DFT results

Calculations on a (110)-oriented surface of tetragonal V<sub>4</sub>MoIr<sub>5</sub> [P4/mmm] (7.7-Å-thick slab) with DFT-r2SCAN yield a work function φ of 4.87 eV. With HISS, we obtain for the (100) surface of BiSb3Te6 [Imm2] (6.5 Å film) a work function φ of 4.76 eV. With r2SCAN+SOC, we obtain for the (10-10) surface of Y3RuAl3Sn2 [P-62m] (18.6 Å film) a work function φ of 3.35 eV. Calculations on a (11-20)-oriented surface of rhombohedral NiCu<sub>4</sub>Al<sub>2</sub> [R3m] (5.3-Å-thick slab) with DFT (LDA) yield a work function φ of 4.20 eV. Calculations on a (11-20)-oriented surface of 4H-Ag [P6<sub>3</sub>/mmc] (7.2-Å-thick slab) with DFT-PBEsol (remark: doubtful) yield a work function φ of 4.32 eV. Experimentally, Ag (Fm-3m) has a work function of 4.26 eV (pure bulk). With DFT-r2SCAN, we obtain for a (0001)-oriented surface of hexagonal CrAl<sub>3</sub> [P6<sub>3</sub>/mmc] (9.1-Å-thick slab) (remark: doubtful) a work function φ of 4.36 eV. With DFT-PBEsol, we obtain for a (11-20)-oriented surface of trigonal HfPd<sub>2</sub>P<sub>2</sub> [P-3m1] (7.8-Å-thick slab) a work function φ of 4.76 eV. With mBEEF, we obtain for a (100)-oriented surface of orthorhombic BaZnInGa<sub>2</sub> [Imm2] (11.3-Å-thick slab) a work function φ of 3.56 eV. Calculations on a (311)-oriented surface of cubic Au<sub>3</sub>Cu [Pm-3m] (6.0-Å-thick slab) with DFT-PBEsol yield a work function φ of 5.05 eV. With DFT-PBEsol, we obtain for a 2D sheet of NbTe<sub>2</sub> a work function φ of 5.06 eV. With DFT-PBEsol, we obtain for a (010)-oriented film of Sr<sub>2</sub>PtI (approximately 9 Å thick, indexed in the ordered unit cell, with Cl on the outermost I sites) a work function φ of 2.40 eV. With vdW-DF-cx, we obtain for a (010)-oriented film of LaCo<sub>2</sub>Zn<sub>5</sub> (approximately 7 Å thick, indexed in the ordered unit cell, with Cd on the outermost Zn sites) a work function φ of 4.00 eV. With DFT-PBEsol, we obtain for a (001) film of Co3PtNi2 (about 10 Å thick) a work function φ of 4.83 eV. Calculations on a (100)-oriented surface of orthorhombic TiMo<sub>6</sub> [Fmmm] (4.7-Å-thick slab) with DFT (LDA) yield a work function φ of 4.23 eV. With AM05, we obtain for a (100)-oriented surface of orthorhombic Ge<sub>3</sub>C [Imm2] (9.3-Å-thick slab) a work function φ of 4.56 eV. Calculations on a (110)-oriented surface of tetragonal RuPt [P4/mmm] (11.4-Å-thick slab) with vdW-DF-cx yield a work function φ of 5.47 eV.